First-principles data

With PBEsol + Landauer transport, we obtain for H at the Σ9 (221)[1-10] symmetric tilt grain boundary in fcc Ir (interstitial, 4.51 solute atoms per nm²) (remark: the same calculation in r2SCAN missed its lab check on pure metals' clean boundaries; may not be converged) a specific resistance added to the clean boundary's of 0.053 fΩ m², a specific resistance of 0.663 fΩ m², a mean electron reflection probability of 56.7 % and a Landauer conductance per area of 0.8549 ×10¹⁵ S/m². Calculations on Mn at the (11-24)[1-100] symmetric tilt grain boundary in hcp Ru (substituting for Ru, 1.55 solute atoms per nm²) with PBEsol + Landauer transport (remark: the same calculation in r2SCAN missed its lab check on pure metals' clean boundaries; what a magnetic solute adds depends strongly on the functional; may not be converged) yield a specific resistance added to the clean boundary's of -0.034 fΩ m², a specific resistance of 0.707 fΩ m², a mean electron reflection probability of 55.4 % and a Landauer conductance per area of 0.7829 ×10¹⁵ S/m². Calculations on ruthenium at a Σ7 (321)[$\bar{1}$11] symmetrical tilt grain boundary in face-centered cubic rhodium (substituting for Rh, 1.23 solute atoms per nm²) with r2SCAN + Landauer transport (remark: this method missed its lab check on pure metals' clean boundaries; may not be converged) yield a specific resistance added to the clean boundary's of 0.014 fΩ m², a specific resistance of 0.517 fΩ m², a mean electron reflection probability of 54.4 % and a Landauer conductance per area of 1.053 ×10¹⁵ S/m². With r2SCAN + Landauer transport, we obtain for Mg impurity at the fcc Cu Σ9 (114)[1$\bar{1}$0] symmetric tilt GB (substituting for Cu, 0.92 solute atoms per nm²) (remark: this method missed its lab check on pure metals' clean boundaries; a lower structure may exist; may not be converged) a specific resistance added to the clean boundary's of 0.007 fΩ m², a specific resistance of 0.125 fΩ m², a mean electron reflection probability of 12.4 % and a Landauer conductance per area of 0.9924 ×10¹⁵ S/m².